Simulation summary

According to r²SCAN+SOC, hexagonal Ti2CSb (P6_3/mmc) has a density of states within about 0.2 eV of the Fermi energy of 0.665 states/eV per atom.

According to PBEsol, trigonal Rh2MgCaGe2 (P-3m1) has a bulk modulus B of 84 GPa.

According to SevenNet-l3i5 (machine-learned potential), tetragonal Al3MgBa (I-4m2) has a volume per atom of 25 Å³ per atom.

According to DD-PBE0, rhombohedral KAsF6 (R-3) (remark: doubtful: the cell may not be fully relaxed) has a computed VBM–CBM gap of 12.4 eV.